DFT results

crystal & system & theory & remark & result \\
\hline
wurtzite GaN doped with 4.17% B on the cation sites & relaxed lattice parameters and positions (zero stress), one Ga$_{46}$B$_{2}$N$_{48}$ SQS, no configurational averaging & LDA & not checked against measurements & cell parameter a 3.127 angstrom; c 5.100 angstrom \\
Si (silicon) & V$_{Si}$–S$_{Si}$, charge -1, spin 1/2, about Cs symmetry, nucleus: Si with 4 Si at 2.36 to 2.40 Å, 4.14 Å from the atom with the most spin, mean of 2 alike & PBEsol on HSE06 geometries & not a gapped ground state in this method; sensitive to the k-mesh; rough, as it's sensitive to the k-mesh; the isotropic part lacks core polarization & ²⁹Si isotropic hf coupling (A$_{xx}$ + A$_{yy}$ + A$_{zz}$)/3 -11.7 MHz; b(²⁹Si) (A∥ = a + 2b) -1.48 MHz \\